We ran PBEsol on the ordered GeSe₀.₅Te₀.₅ (112̄0) surface (R3m) (4.1 Å film) and found that its electron affinity is 4.1 eV.
When the Al₄ScY₃ (110) surface (P4/mmm) (4.9 Å film) is calculated with HSEsol, the work function is 3.2 eV.
We ran HSE06 on a neutral K vacancy (site 2 of 2) in α-potassium tetrabromozincate (28-atom cell, from the pure elements) (remark: doubtful: it includes the strain energy of another functional's geometry) and found that its formation energy is 5.3 eV.
We ran PBEsol on the Hf₅N₄ (001) surface (I4/m) (9.1 Å film) and found that its work function is 2.9 eV.